[r2SCAN] TaWSSe3 [P3m1], Sb_W defect, 1 in 4: density of electronic states g(E) within roughly 0.4 eV on either side of the Fermi level = 0.434 states/eV per atom